With PET-OMat-S (machine-learned potential), we obtain for Mn₄BC (P4/mcc) (m/n superlattice, m = 1, n = 1) an arithmetic mean of the Voigt and Reuss shear moduli of 101.2 GPa, a polycrystalline Young's modulus (Hill) of 267.3 GPa, an isotropic Poisson ratio (VRH) of 0.320, a v_L (polycrystal) of 7.044 km s⁻¹, a v_t (polycrystal) of 3.623 km s⁻¹ and a Debye temperature Θ_D from the average sound velocity of 587.2 K.
With EAM (force field), we obtain for Fe3CoPd2 (P2/m) an arithmetic mean of the Voigt and Reuss shear moduli of 50.59 GPa, a polycrystalline Young's modulus (Hill) of 137.6 GPa, an isotropic Poisson ratio (VRH) of 0.359, a v_L (polycrystal) of 4.927 km s⁻¹, a v_t (polycrystal) of 2.307 km s⁻¹ and a Debye temperature Θ_D from the average sound velocity of 330.6 K.
Calculations on Ga₇MgCa₂ (P4̄m2) with PET-OMat-S (machine-learned potential) yield an arithmetic mean of the Voigt and Reuss shear moduli of 19.89 GPa, a polycrystalline Young's modulus (Hill) of 52.39 GPa, a single-crystal elastic constant C11 of 71.01 GPa, a single-crystal elastic constant C12 of 39.17 GPa, a single-crystal elastic constant C13 of 28.30 GPa and a single-crystal elastic constant C33 of 97.01 GPa.
With PBEsol, we obtain for GaNiAuPt (P4/mmm) (m/n superlattice, m = 2, n = 2) an arithmetic mean of the Voigt and Reuss shear moduli of 47.62 GPa, a polycrystalline Young's modulus (Hill) of 132.1 GPa, an isotropic Poisson ratio (VRH) of 0.387, a v_L (polycrystal) of 4.109 km s⁻¹, a v_t (polycrystal) of 1.763 km s⁻¹ and a Debye temperature Θ_D from the average sound velocity of 245.5 K.
With SevenNet-0 (machine-learned potential), we obtain for PtFeNb₂Ta₂ (Cmme) (m/n superlattice, m = 1, n = 1) an arithmetic mean of the Voigt and Reuss shear moduli of 36.92 GPa, a polycrystalline Young's modulus (Hill) of 105.3 GPa, an isotropic Poisson ratio (VRH) of 0.426, a v_L (polycrystal) of 4.659 km s⁻¹, a v_t (polycrystal) of 1.676 km s⁻¹ and a Debye temperature Θ_D from the average sound velocity of 221.2 K.
Calculations on CdZnCu₂Ni₂Y₂ (Pm) (m/n superlattice, m = 1, n = 1) with SevenNet-0 (machine-learned potential) yield an arithmetic mean of the Voigt and Reuss shear moduli of 23.25 GPa, a polycrystalline Young's modulus (Hill) of 63.14 GPa, an isotropic Poisson ratio (VRH) of 0.358, a v_L (polycrystal) of 3.890 km s⁻¹, a v_t (polycrystal) of 1.829 km s⁻¹ and a Debye temperature Θ_D from the average sound velocity of 234.2 K.
Calculations on BiCu₂Ba₂As (P3̄m1) (m/n superlattice, m = 2, n = 2) with PET-MAD-S 1.6 (machine-learned potential) yield an arithmetic mean of the Voigt and Reuss shear moduli of 28.21 GPa, a polycrystalline Young's modulus (Hill) of 71.29 GPa, an isotropic Poisson ratio (VRH) of 0.264, a v_L (polycrystal) of 3.601 km s⁻¹, a v_t (polycrystal) of 2.040 km s⁻¹ and a Debye temperature Θ_D from the average sound velocity of 222.4 K.
Calculations on SrLu2H8 (P4/mmm) with PET-OMAD-S (machine-learned potential) yield an arithmetic mean of the Voigt and Reuss shear moduli of 32.80 GPa, a polycrystalline Young's modulus (Hill) of 79.48 GPa, a single-crystal elastic constant C11 of 94.21 GPa, a single-crystal elastic constant C12 of 33.57 GPa, a single-crystal elastic constant C13 of 20.58 GPa and a single-crystal elastic constant C33 of 79.24 GPa.